Calculated properties

1. titanium selenide TiSe<sub>3</sub> [No. 11]: r²SCAN+D3(BJ) minimum first-shell coordination distance d<sub>min</sub> of Ti 2.588 Å, longest Ti bond length in the first coordination shell 2.841 Å
2. titanium telluride TiTe<sub>3</sub> [No. 11]: r²SCAN+D3(BJ) minimum first-shell coordination distance d<sub>min</sub> of Ti 2.814 Å, longest Ti bond length in the first coordination shell 3.235 Å
3. TiPtSSe<sub>3</sub> [No. 6]: r²SCAN+D3(BJ) minimum first-shell coordination distance d<sub>min</sub> of Ti 2.293 Å, longest Ti bond length in the first coordination shell 2.663 Å
4. titanium mercury chloride Ti<sub>2</sub>HgCl<sub>4</sub> [No. 12]: r²SCAN+D3(BJ) minimum first-shell coordination distance d<sub>min</sub> of Ti 2.431 Å, longest Ti bond length in the first coordination shell 2.778 Å
5. Cs<sub>2</sub>TiF<sub>4</sub>Cl<sub>2</sub> [No. 12]: DFT-PBEsol minimum first-shell coordination distance d<sub>min</sub> of Ti 1.855 Å, longest Ti bond length in the first coordination shell 1.855 Å